Calculated properties

With HSE06 hybrid DFT, we obtain for Ag on the Ge site in rutile germanium dioxide (spin magnetic moments of 1 and 2 μB in charge states 0 and -1, respectively) a configuration coordinate displacement ΔQ for the 0/-1 transition of 1.10 amu^½ Å and a max. atomic displacement, 0/-1 of 0.09 Å. With HSE06 on r²SCAN geometries, we obtain for substitutional Ag on the Ge site at the 90° Shockley partial dislocation in cubic germanium (Fd3̄m, cubic) (Burgers vector 1/6⟨112⟩, line along ⟨110⟩, glide plane (111), core structure: glide set, with the double-period reconstruction, one defect per 16.1 Å of line) (remark: the same calculation in r2SCAN missed its lab check in Si; an electronic state is unsure) an Eb to the dislocation (q = -1, Eb > 0 attractive) of 1.44 eV. Calculations on an O atom (bonded to 2 In and 2 Ga; 3.44 Å from the defect) at an O vacancy with one H 2.0 Å away (charge -1; as H on metal; the missing O was bonded to 3 In; the metals nearest to the vacant site are In at 1.7 Å, In at 1.7 Å, In at 2.2 Å, Ga at 3.6 Å and Ga at 3.6 Å) in amorphous In-Ga-Zn oxide (In:Ga:Zn = 3:1:2) with r2SCAN meta-GGA (remark: not checked against measurements; a learned potential made the glass; metals trap two of the electrons, and in HSE06 such forms are almost never as stable as charge +1; without the cell's charged background, about 0.2 eV higher per unit of positive charge; with the core hole its sign may differ) yield an O 1s BE shift (initial state only) vs. mean O BE of the defect-free film of 0.77 eV and a ΔEB(O 1s, initial state) with respect to the same site in the defect-free cell of 0.16 eV. With HSE06 hybrid DFT, we obtain for N on O's site next to Si on Hf's site in HfZrO4 (Pc) (polar orthorhombic phase, Hf and Zr in alternate (001) planes, charge +2, spin 1/2, on the O site with 2 Hf and 2 Zr at a mean 2.19 Å, about C1 symmetry, nucleus: O with 1 N at 1.36 Å, 1 Zr at 2.15 Å and 1 Hf at 2.24 Å, 1.36 Å from the atom with the most spin) a ¹⁷O A-tensor eigenvalue of smallest magnitude of 12.2 MHz, a ¹⁷O A-tensor eigenvalue of intermediate magnitude of 15.6 MHz, a ¹⁷O A-tensor eigenvalue of largest magnitude of -98.1 MHz and a core-polarisation term of the isotropic ¹⁷O HFCC of 29.8 MHz. Calculations on diffusion of zinc in bulk rhodium with DFT (PBEsol) (remark: the same calculation in r2SCAN missed its lab check) yield a diffusion activation energy Q, including any defect formation of 3.82 eV. Calculations on N_S-doped HfS₂ (P-3m1) at 5.56% site fraction, 1.7×10²¹ N/cm³ (non-SOC calculation, bulk layered phase, ordered array of charge-neutral dopants, undoped lattice constants from r2SCAN+rVV10) with r²SCAN on r²SCAN+rVV10 geometries (remark: the same calculation in HSE06 missed its lab check) yield a m_opt,c of the pristine host under rigid-band hole doping to the same carrier concentration of 0.633 mₑ and an optical effective mass perpendicular to the c axis of the undoped host in the rigid-band approximation at the same hole concentration of 1.09 mₑ. Calculations on an ordered monolayer of the alkyne C8H6 (R-C≡CH → RCC* + ½ H2, R = phenyl) on adsorbate-free Al(111) surface (packing density 3.63 molecules/nm², 1 per supercell) with r²SCAN+rVV10 on rev-vdW-DF2 geometries (remark: not checked against measurements) yield a work function of the unfunctionalized surface of 4.17 eV. With DD-r²SCAN, we obtain for a Ca–Ti defect pair (Ca_Hf–Ti_Hf) in monoclinic hafnium oxide (P2₁/c, monoclinic) (charge-state-specific ground-state geometry) (remark: the pair may not be bound; not checked against measurements) a relaxation volume in charge state -3 with the Fermi level at the valence band maximum of 11.3 Å³ and a V_rel (q = -3, EF = CBM) of 7.6 Å³. With RPBE//rev-vdW-DF2, we obtain for the reaction Mo(acac)3(g) + 5/4 CH3CH2OH(g) → Mo(s) + 7/2 CH3CCC(CH3)O(g) + 15/4 H2O(g) (acac: acetylacetonate) (remark: this method missed its lab check, putting depositions too far uphill) a reaction energy without zero-point or thermal corrections of 6.87 eV, a ΔG_rxn (200 °C, each gas at 1 bar) of 1.93 eV, a ΔG_rxn (300 °C, each gas at 1 bar) of 0.97 eV and a ΔG_rxn (400 °C, each gas at 1 bar) of 0.03 eV. Calculations on the reaction In(CH3)3(g) → In(CH3)2* + CH3* (dissociative adsorption; In(CH3)2 goes to the P atom and CH3 to the In atom) at two top atoms that face each other across a trough (bare In and bare P) on clean InP(110) surface (simulation cell of area 1.47 nm²) with r²SCAN+rVV10 yield a change in the supercell's outward dipole moment upon forming the adsorbed products from the surface before the step of 0.31 e Å. With HSE06-D3(BJ)//r²SCAN+rVV10, we obtain for the reaction Si-O-H* + SiCl4 → Si-O-SiCl3* + HCl (next cycle's ligand exchange; following O-H* + SiCl4 → O-SiCl3* + HCl and then O-SiCl3* + H2O → O-SiCl2(OH)* + HCl and then O-SiCl2(OH)* + H2O → O-SiCl(OH)2* + HCl and then O-SiCl(OH)2* + H2O → O-Si(OH)3* + HCl; the grafted Si is bonded to one O of the surface) on α-cristobalite SiO2(101) with 4.9 single silanols per nm² (1.63 nm² cell) (remark: not checked against measurements) an E_ads before reaction (negative = bound) of -0.53 eV, a reaction energy with reactants and products at infinite separation of -0.22 eV, a reaction energy from separated reactants to separated products at the most favorable site found of -0.64 eV, a reaction energy ΔEr before product desorption, referenced to the separated reactants of -0.61 eV and a volatile by-product desorption energy of 0.40 eV. With HSE06 hybrid DFT, we obtain for oxygen vacancy (V_O) in the vicinity of the Al₂O₃/Al₀.₂₅Ga₀.₇₅N(0001) interface (1.7 Å into the amorphous Al2O3 from interface 2, the N face, (000-1), of Al0.25Ga0.75N against Al2O3, total charge +1, reaction: H in the O vacancy → the vacancy + H on a nearby anion) (remark: one path at one site in one model; a higher saddle may be missing; not checked against measurements) a forward reaction barrier of 3.13 eV. Calculations on a Ga atom (neighbours O at 1.85, 1.87, 2.15 and 2.16 Å; H at 1.58 Å; nearest metal In at 3.29 Å; 1.58 Å from the defect) at an O vacancy holding two H (charge +2; as one H on metal and a hydroxyl; the missing O was bonded to 2 In and 2 Ga; nearest metals Ga at 1.9 Å, Ga at 2.4 Å, In at 2.5 Å, In at 3.0 Å and In at 3.4 Å) in amorphous phase of In-Ga-Zn-O with 2:3:1 cation stoichiometry with r2SCAN meta-GGA (remark: not checked against measurements; a learned potential made the glass; without the cell's charged background, about 0.2 eV higher per unit of positive charge; with the core hole its sign may differ) yield a Ga 1s BE shift (initial state only) vs. mean Ga BE of the defect-free film of 0.31 eV and a ΔEB(Ga 1s, initial state) with respect to the same site in the defect-free cell of 0.06 eV. With B3LYP-D4/C-PCM with no outer waters, we obtain for Pb(C₂O₄)(OH)(H₂O)⁻ (aq) (distorted seesaw, singlet, ligand bound by 2 carboxyl O; ligand, in any protonation state: oxalate) a harmonic wavenumber of the highest-frequency mode of 3820 1/cm. With PBEsol on r²SCAN geometries, we obtain for Mg diffusion via vacancies in hexagonal zirconium diboride (P6/mmm, hexagonal) (on the Zr sublattice, in a pair with one Zr vacancy) (remark: not checked against measurements; activation energies built on it missed their lab check) a barrier to migration parallel to the (001) plane of 5.37 eV, an upper-bound activation energy for migration in three dimensions of 8.49 eV and a highest transition-state energy among the impurity hops, referenced to the ground-state impurity–vacancy complex of 2.25 eV. With a mean-field microkinetic model on RPBE//rev-vdW-DF2 (worse than guessing on published processes), we obtain for thermal ALD of Ru on Ru(101̄5) using Ru(chd)(CO)₃ and NH₃ (doses: 10 Pa for 2 s then 100 Pa for 10 s, with 5 s purges, chd: 1,3-cyclohexadiene) (remark: this model missed its lab check; every site acts as a step edge in the model; the precursor already loosens a ligand as it lands; the model has no sink for the precursor's carbon, so any that stays limits growth; unlimited, CVD-like growth from an endless supply of gas, with solid C favoured) a net Ru growth per cycle at 200 °C of 1.3 atoms/nm². Calculations on B on Ga's site next to In on Ga's site in wurtzite GaN (P63mc) (charge +1, C1 symmetry, local vibrational mode: the 3rd highest of 9, mostly of atoms other than the defect's B) with r2SCAN meta-GGA yield a mode kinetic energy fraction on N at 1.55 Å from the defect's B of 0.35, a mode kinetic energy fraction on N at 1.52 Å from the defect's B of 0.26, a mode kinetic energy fraction on N at 1.51 Å from the defect's B of 0.25 and a kinetic energy distribution (KED) fraction for the B atom in the defect of 0.07. Calculations on diffusion of the pair of substitutional Ti and a vacancy on Si sites along the (112)[1-10] symmetric tilt grain boundary in C11b WSi2 with r2SCAN meta-GGA (remark: not checked against measurements) yield a segregation energy referenced to the identical defect in bulk WSi₂ (negative values favor segregation) of -2.14 eV. With HSE06 on r²SCAN geometries, we obtain for nickel interstitial at the Ga-core Lomer edge dislocation in cubic gallium phosphide (F4̄3m, cubic) (Burgers vector 1/2⟨110⟩, line along ⟨110⟩, glide plane (001), core structure: 5/7 ring, one defect per 15.4 Å of line) (remark: not checked against measurements; includes the potential of a charged line, which depends on the cell; the crystal between the cell's cores is strongly sheared) a charge transition level ε(+1/0) at the dislocation core, relative to the bulk VBM of 1.14 eV. Calculations on the reaction Si-O + CH3OH → Si-OCH3 + H-O of one molecule with one Si-O bond in amorphous Si₂₈B₆P₄O₇₅ (BPSG, 3 B : 2 P : 14 Si) (attack at Si in 4-fold O coordination, leaving O attached to 1 P and 1 Si with a bond angle of 123°, at one 1.66 Å bond selected for a low-energy TS) with r²SCAN+rVV10 (remark: the glass is a bond-switching model; other bonds change too; includes a lasting rearrangement of the glass) yield a zero-point correction ΔE_ZPE for the intact molecule adjacent to the bond before reaction (vs. isolated molecule and pristine glass) of 0.07 eV and a zero-point contribution to the energy of reaction (referenced to the isolated molecule and pristine glass) of 0.06 eV. Calculations on the recoil ejection of AlF2 from the surface of rearranged form of amorphous Al2O3 with F (kick along the outward normal to the group AlF2 as a whole with ligands that it shared with its neighbours, which has 4 Al-O and 2 F-Al bonds to the surface and whose Al lies 2.99 Å below the highest atom, 1.11 nm² cell at 0 K) with r²SCAN+rVV10 on r²SCAN geometries (remark: not checked against measurements; a learned potential made the glass) yield an energy to remove a neutral AlF₂ fragment to infinity without any relaxation of 13.39 eV. Calculations on gaseous MgClBr (name: bromochloromagnesium) with binary-encounter-Bethe (BEB) theory on G0W0 levels//ωB97X-D3(BJ) (remark: not checked against measurements) yield a total ionisation cross section σ_ion for 12 eV electrons of 0.306 Å², a total ionisation cross section σ_ion for 15 eV electrons of 2.29 Å², a total ionisation cross section σ_ion for 20 eV electrons of 5.10 Å², a total ionisation cross section σ_ion for 30 eV electrons of 8.31 Å², a total ionisation cross section σ_ion for 50 eV electrons of 10.3 Å² and a total ionisation cross section σ_ion for 70 eV electrons of 10.3 Å². Calculations on the reaction Hf(NH2)Cl2* → Hf(HCl)(NH)Cl* on Hf/N-terminated HfN(100) with harmonic transition-state theory on r²SCAN+rVV10//rev-vdW-DF2 (remark: the same calculation in rev-vdW-DF2 missed its lab check on barriers; the path's real top is probably higher; only an estimate, as no saddle converged) yield a log10 k_fwd (s⁻¹) at 200 °C of -9.6, a log10 k_fwd (s⁻¹) at 300 °C of -5.3, a log10 k_fwd (s⁻¹) at 400 °C of -2.3 and a log₁₀ of the backward rate constant kb (s⁻¹) at 300 °C of 12.6. With HISS, we obtain for a near-interfacial C_i defect in the SiO₂-on-4H-SiC(11̄00) structure (1.0 Å into the amorphous SiO2 from interface 2, bonded to 1 C + 1 O at charge +2, bonded to 1 C + 1 O + 1 Si at charge -2, Fermi level at the VBM of 4H-SiC, against graphite) (remark: one site in one model; includes a wider rearrangement of the stack; the defect moves or rebonds away from this site; not converged with the cell's size; not checked against measurements) a defect formation energy in charge state 0 of 1.24 eV.